LiRh2Si2 in P4/mbm, In substituting for Si, 1 in 12 / DFT-r2SCAN / density of states within about 0.4 eV of the Fermi level: 0.237 states/eV per atom
Cd3SSe2 in P-3m1, No. 164, Al incorporated on the Cd sublattice (next to 6 Se), on 1 of 12 sublattice sites / DFT-PBEsol / density of states within about 0.4 eV of the Fermi level: 0.084 states/eV per atom
CoNi3Si8 in Pmmm, No. 47, Cu incorporated on the Ni sublattice (site 1 of 2), on 1 of 6 sublattice sites / DFT (LDA) / density of states within about 0.4 eV of the Fermi level: 0.257 states/eV per atom
MgNi4S8 in R-3m, Sn substituting for Ni (site 2 of 2), 1 in 8 / DFT-r2SCAN (remark: doubtful) / density of states within about 0.4 eV of the Fermi level: 0.324 states/eV per atom / spin polarisation near the Fermi level: 62.23 %